{"compound": "perovskite-phase BaTiO3 with Ca occupying 2 of the Ba sites and Hf occupying 2 of the Ti sites in 8 formula units", "system": "single stress-free SQS cell, Cm", "method": "r2SCAN+rVV10", "remark": "not checked against measurements", "average bond length at the Hf sites [Å]": 2.062, "minimum bond length around Hf [Å]": 2.024, "effective coordination number (ECoN) of Hf": 6, "maximum displacement of hafnium atoms from their ideal sites [Å]": 0.08, "maximum displacement of oxygen atoms from their ideal sites [Å]": 0.11}